Q: What does the study of a defect (r2SCAN+rVV10, against HSE06's band edges) give for interstitial Co in rock-salt PbSe (Fm-3m)?
A: The defect's formation energy in mid-gap, under the growth that favours it is 1.48 eV and the interstitial's formation energy in mid-gap, from its element is 1.48 eV.

Q: What does r²SCAN give for CoTh3Te2 (Cmcm)?
A: The volume is 26.7 Å³ per atom.

Q: What does r²SCAN give for CaAl2O(BO3)2 (R-3c)?
A: The energy of a vacancy of O in a face is 5.85 eV.

Task: estimate the rev-vdW-DF2 result for fcc Ne (Fm-3m).
Answer: density 1.50 g/cm³ and energy above competing phases -30 meV/atom
In experiments on Ne (Fm-3m), the density is 1444 kg/m³ (solid, solid).

Q: What does r2SCAN+rVV10 give for Zr6C2N (P42/mnm)?
A: The density is 6.46 g/cm³, the energy above competing phases is 54 meV/atom, the cohesive energy is 7.18 eV/atom and the states at Fermi level is 0.65 per eV per atom.

Q: What does r²SCAN give for LaNiO3 (Pnma)?
A: The density is 7.23 g/cm³, the energy above competing phases is -65 meV/atom, the cohesive energy is 5.91 eV/atom and the states at Fermi level is 0.11 per eV per atom.
When LaNiO3 (rhombohedral, R-3c) is measured, the density is 7.219 g/cm³.

Q: What does r²SCAN give for tetragonal Heusler Rh2FeSn?
A: The density is 10.56 g/cm³, the energy above competing phases is -19 meV/atom and the states at Fermi level is 0.26 per eV per atom.

Task: estimate the r2SCAN+rVV10 result for the BaCu2Te2(210) surface (Pnma).
Answer: ionization energy 4.12 eV

Task: estimate the r2SCAN+U result for Ca2CrMoO6 (C2/m).
Answer: volume 11.4 Å³ per atom

Q: What does r2SCAN+U+rVV10 give for Li4Ni3Sn(PO4)4 (Pm)?
A: The shear modulus is 43 GPa and the Young's modulus is 111 GPa.

Q: What does r2SCAN+rVV10 give for AgHg2BSe4 (Pmn21)?
A: The volume is 23.6 Å³ per atom.

Q: What does revTPSS give for CrCu63 (Fm-3m) (remark: the magnetic order is undecided)?
A: The magnetic moment is 0.07 μB per atom.

Task: estimate the r2SCAN+rVV10 result for Sc4SbTe3 (I4/mmm).
Answer: surface energy of the lowest termination of the easiest face 0.48 J/m² and work function of the lowest termination of the easiest face 3.66 eV

Q: What does r²SCAN give for the Sc3ZrO(100) surface (P4/mmm)?
A: The surface energy is 1.18 J/m².

Q: What does r²SCAN give for the TiTa3N4(110) surface (Pm-3m) (remark: perhaps lowered by a distortion)?
A: The surface energy is 1.83 J/m².

Task: estimate the HSE06 with spin-orbit coupling result for Cu2ZnGeSe2S2 (Pmn21).
Answer: excess of the least direct gap over the band gap by HSE06 with spin-orbit coupling 0.00 eV and narrowing of HSE06's band gap by spin-orbit coupling 0.01 eV

Task: estimate the the study of a defect (r2SCAN+rVV10, against HSE06's band edges) result for F in an interstitial position (F_{i}) in Ag2HgSnTeS3 (Cm).
Answer: defect's formation energy in mid-gap, under the growth that favours it 0.73 eV and interstitial's formation energy in mid-gap, from its element -2.41 eV

Task: estimate the r²SCAN result for the Gd24BiGa7O48(111) surface (Cm).
Answer: surface energy 1.14 J/m²

Task: estimate the r²SCAN result for CuCdAlTe3 (Cm).
Answer: volume 29.8 Å³ per atom

Q: What does RPBE give for the CdInSbTe(11-20) surface (R3m) (remark: on (11−20), C nearest to In, O to Cd and Sb)?
A: The energy of CO2's fragments side by side in RPBE is 1.90 eV.

Q: What does r²SCAN give for the (102) surface of CuHg2BSe4 (I-4)?
A: The surface energy is 0.23 J/m².

Task: estimate the r2SCAN+U result for distrontium copper trioxide (Immm).
Answer: formation energy -2.38 eV per atom

Task: estimate the r2SCAN+rVV10 result for Li2Mg7 (Immm) (NSP calculation).
Answer: volume 21.8 Å³ per atom

Q: What does r2SCAN+rVV10 give for the TiSnS3(001) surface (Pnma)?
A: The surface energy is 0.27 J/m².